Computed values

CoTa8Se8 (#62) was studied in r²SCAN, where its shortest Co–Ta distance equals 2.45 angstrom and its shortest Ta–Se distance equals 2.57 angstrom.
Within HSE, Cm6HfO12 (#148) is found to have a theoretical E_gap of 0.0 eV.
MoNiPd (#44) was studied in r²SCAN, where its Vzz at the Mo nucleus equals 1.65 ×10²¹ V/m², its Mo quadrupolar asymmetry parameter ηQ equals 0.42, its magnitude of the Mo quadrupole coupling constant equals 0.876 MHz, its highest ν_NQR(Mo) equals 0.255 MHz, its Vzz at the Ni nucleus equals -2.66 ×10²¹ V/m² and its Ni quadrupolar asymmetry parameter ηQ equals 0.78.
Within r2SCAN+rVV10, TcH3C2O2Cl2 (P-1) is found to have an elastic stiffness C45 of 0.7 GPa, an elastic stiffness C46 of 2.5 GPa and an elastic stiffness C56 of -1.5 GPa.
VRhSn (#216) was studied in r²SCAN, where its E(VB) − E(VB−1) equals 0.00 eV.
Within r²SCAN, Mn3IrGe (#198) is found to have an Ir local moment of 0.05 μ_B and a Ge local moment of -0.05 μ_B.
Within r2SCAN+U, CoPtTaO6 (P42nm) is found to have a shortest Co–O distance of 1.90 angstrom, a shortest Ta–O distance of 1.95 angstrom and a shortest Pt–O distance of 1.99 angstrom.
Within r²SCAN, AuPuO5 (#2) is found to have a me* of 1.10 m_0.